| crystal | symmetry | functional | result |
|---|---|---|---|
| BaTb₂O₄ | Pnma | r2SCAN | electron effective mass m_e* along the b direction 0.40 m0; conduction-band effective mass along c 0.86 m0; electron m* (∥ a) 1.1 m0 |
| ScCo2RhB | P4/mmm | r2SCAN | shear modulus 90.4 GPa; Young's modulus (Y) 231 GPa; Poisson's ratio 0.28; calculated density 7.45 g cm⁻³; bulk modulus −V(∂P/∂V) 173 GPa; universal anisotropy index A^U 0.71 |
| CeCoO₃ | Cmcm | r2SCAN+U | electron effective mass 32.00 m0 |
| V₂Rh₆Ir | C2/m | r2SCAN | plasma frequency 3.87 eV; rms electron group velocity at E_F 2.81 ×10⁵ m/s; product of resistivity and mean free path 10.3 ×10⁻¹⁶ Ω m²; minimum unscreened plasma frequency 3.59 eV; maximum plasma energy ħω_p 4.11 eV; ρλ along the most favorable axis 9.33 ×10⁻¹⁶ Ω m² |
| Ti2Ni2Ir2GaAl | P-4m2 | r2SCAN | spectral reflectance R(λ) at 450 nm 52 %; spectral reflectance R(λ) at 550 nm 54 %; spectral reflectance R(λ) at 633 nm 53 %; spectral reflectance R(λ) at 650 nm 54 % |
| Ba₃GdInS₆ | R-3c | r2SCAN+rVV10 | principal EFG component V_zz at the Ba site 4.56 ×10²¹ V/m²; η_Q(Ba) 0.04; Ba quadrupolar coupling magnitude 26.0 MHz; highest Ba NQR frequency 13.0 MHz; principal EFG component V_zz at the Gd site -13.9 ×10²¹ V/m²; η_Q(Gd) 0.00 |
| Ba₆N₃Br₂Cl | P-3m1 | r2SCAN+rVV10 | Ba 5p electron count per atom (filled states) 6.0; DOS-weighted average of E − E_VBM over occupied Ba 5p states -12.62 eV; N 2p electron count per atom (filled states) 4.8; DOS-weighted average of E − E_VBM over occupied N 2p states -0.50 eV; Br 4p electron count per atom (filled states) 5.7; DOS-weighted average of E − E_VBM over occupied Br 4p states -4.15 eV |
| SrCr5Se8 | Cm | r2SCAN | cell volume per atom 21.7 Å³ per atom |
| CaPtH₂F₈ | C2/m | r2SCAN+rVV10 | electron DOS mass m_de 16 m0; effective density of states in the conduction band at room temperature 1.5e+21 per cm³; gap to the next-higher conduction band 0.11 eV; m_h 7.9 m0; hole density-of-states effective mass 8.2 m0; valence-band effective DOS at room temperature 5.9e+20 per cm³ |
| Heusler NdAu₂In | - | r2SCAN | Au–In nearest-neighbor distance 3.07 angstrom; Nd–Au nearest-neighbor distance 3.07 angstrom |
| antiperovskite Y₃TlC | - | r2SCAN | incompressibility 83 GPa |
| Ba4CaLa3Te8 | R-3m | r2SCAN+rVV10 | Ca–Te nearest-neighbor distance 3.23 angstrom; La–Te nearest-neighbor distance 3.26 angstrom; Ba–Te nearest-neighbor distance 3.44 angstrom |